Calculated properties

Calculations on the (110) surface of tetragonal Al5IrFe4 in P4/mmm (film 6.1 angstroms in thickness) with r2SCAN meta-GGA yield a net magnetic moment of 1.02 μB per atom.
With MS0, we obtain for NpO2F2 in R-3m a net magnetic moment of 0.20 μB per atom.